First-principles data

compound; symmetry; theory; remark; computed band-gap energy [eV]
GdB₂O₄F; P2₁/c, No. 14; hybrid DFT (HSE06); -; 6.9
KPrMo2O8; C2/c; hybrid DFT (HSE06); 4f levels left out; 4.8